Compound; Space group; System; Theory; Result
L10 NiFe; P4/mmm; (110) surface, 3.6 Å film; EAM (force field); surface energy 1.91 J/m²
rhombohedral ordered In0.8Ga0.2As(11-20) surface; R3m; 4.2 Å thick film; WC; electron affinity 3.51 eV
CdInGaS4; Ama2; -; r2SCAN+D3(BJ); mean electron effective mass 0.23 electron masses
GeSiO4; Pc; (010) surface, 7.1 Å film; WC; electron affinity 4.79 eV
tetragonal TiWO4; P-42_1m; -; r²SCAN; volume 10.9 Å³ per atom
monoclinic ordered GaTe0.5Se0.25S0.25; Cm; 2D form, 1L nanosheet; PET-OMat-S+D3(BJ) (machine-learned potential); cleavage energy 0.30 J/m²
orthorhombic MgSiSb2(010) surface; Pna2_1; 4.5 Å thick film; HSE06@PBE; electron affinity 3.98 eV
orthorhombic NbTi2CN2(010) surface; Imm2; 6.4 Å thick film; r²SCAN; "mean distance to the nearest neighbour 2.082 Å; distance between the film's outermost nuclei 4.494 Å; shortest distance between two atoms 2.008 Å"